Calculations on CaTiF$_5$ (space group C2/c, no. 15) with r²SCAN+U shifted to the HSE06 gap yield a direct absorption edge (α = 1 μm⁻¹) of 5.67 eV, a theoretical absorption onset relative to the band gap of 2.34 eV, a direct absorption edge (α = 10 μm⁻¹) of 8.11 eV, a direct-transition absorption coefficient α(589 nm) of 0.00 per μm and a η$_{max}$ of an ideal 0.5 μm thick solar cell (direct transitions only) of 0.1 %.

Calculations on Ba$_2$Sr$_4$Sb$_3$O$_2$ (space group I4/mmm, no. 139) with r²SCAN+rVV10 yield an average QTAIM charge of Ba of 1.33 e, an average QTAIM charge of Sr of 1.42 e, an average QTAIM charge of Sb of -1.78 e and an average QTAIM charge of O of -1.51 e.

Calculations on Bi$_2$AlCrO$_6$ (space group R3, no. 146) with r²SCAN+U yield a net magnetization of 0.00 μB per atom.

Calculations on Ba$_2$Ni$_5$Ge$_4$ (space group C2/m, no. 12) with r²SCAN yield a G of 27.6 GPa, an elastic modulus of 73.2 GPa, a Poisson's ratio of 0.32, a ρ$_{calc}$ of 6.78 g/cm^3, a hydrostatic bulk modulus of 68.4 GPa and a universal elastic anisotropy (A$_U$) of 3.1.

With r²SCAN, we obtain for BaEuAg$_2$ (space group Pmn2$_1$, no. 31) a d$_{NN}$(Ag–Ag) of 2.93 Å, a nearest-neighbour Eu–Ag distance of 3.20 Å and a nearest-neighbour Ba–Ag distance of 3.44 Å.

Calculations on RbPbSbBr$_6$ (space group P312, no. 149) with r²SCAN+rVV10 yield an atomic volume of 38.8 A^3/atom.

Calculations on IrAu$_3$Zn$_6$ (space group P2$_1$/m, no. 11) with r²SCAN yield a mean Bader basin volume V$_{Bader}$ of Ir of 19.7 Å³, a mean Bader basin volume V$_{Bader}$ of Au of 20.0 Å³ and a mean Bader basin volume V$_{Bader}$ of Zn of 11.8 Å³.

Calculations on SrPtZn (space group P$\bar{6}$m2, no. 187) with r²SCAN yield a 11 component of the elastic stiffness tensor in Voigt notation of 121 GPa, a 12 component of the elastic stiffness tensor in Voigt notation of 80.6 GPa, a 13 component of the elastic stiffness tensor in Voigt notation of 39.9 GPa, a 33 component of the elastic stiffness tensor in Voigt notation of 70.8 GPa and a 44 component of the elastic stiffness tensor in Voigt notation of 27.4 GPa.